First-principles data

When SrGa [Cmcm] is calculated with r2SCAN, the small-sphere absorption in water over the 400–700 nm range is 23 μm²/μm³ and the small-sphere absorption in water over the 700–1350 nm range is 8.1 μm²/μm³.
We ran r2SCAN on LaCu6 [P21/c] and found that its lightness in the CIE L*a*b* color space is 81, its colour parameter a* is 1, its yellowness (b*) is 4 and its chroma (C*_ab) is 4.
When NaCdSbS3 [C2/c] is calculated with r2SCAN, the energy offset between the first and second valence bands is 0.00 eV.
We ran r2SCAN on orthorhombic LaAuSi [#71] and found that its ⟨ε_2^inter⟩ (800–2500 nm) is 29.
We ran r2SCAN on monoclinic LiAuP2 [#9] and found that its E_hull is 6 meV/atom, its atomisation energy per atom is 3.35 eV per atom, its calculated density is 6.16 g cm⁻³ and its formation energy E_f calculated with spin–orbit coupling (SOC) is -0.411 eV per atom.
We ran r2SCAN on CaGa2SnO6 [R-3] and found that its C11 is 298 GPa, its C12 is 110 GPa, its C13 is 50.1 GPa, its C33 is 151 GPa, its C44 is 38.2 GPa and its C14 is -0.6 GPa.
When Ag3Au3Al2 [P-62m] is calculated with r2SCAN, the formation energy from the elements is -0.23 eV per atom.
We ran r2SCAN+U+rVV10 on rhombohedral Na2BaMnI6 [#146] and found that its minimum manganese–iodine bond distance d_min is 2.94 Å, its minimum sodium–iodine bond distance d_min is 3.09 Å and its minimum barium–iodine bond distance d_min is 3.37 Å.
When monoclinic KRe4O8F13 [#5] is calculated with r2SCAN+rVV10, the mean K Bader volume is 18.1 Å^3, the mean Re Bader volume is 9.0 Å^3, the mean O Bader volume is 15.4 Å^3 and the mean F Bader volume is 13.5 Å^3.
When MgRuSi [I4mm] is calculated with r2SCAN, the interband transition threshold is 0.91 eV, the absorptance averaged over the solar spectrum in the opaque limit is 52 %, the light transmittance τ_v of a 10 nm layer is 24 %, the width of the hyperbolic frequency range is 0.00 eV and the ⟨ε_2^inter⟩ (800–2500 nm) is 5.1.
We ran r2SCAN on trigonal La2Au2SnSi [#156] and found that its N(E_F) with SOC is 0.32 per eV per atom.
When tetragonal V2Ni9Zn [#123] is calculated with r2SCAN, the interband contribution to ε_2 at 3 eV is 16 and the interband contribution to ε_2 at 5 eV is 6.3.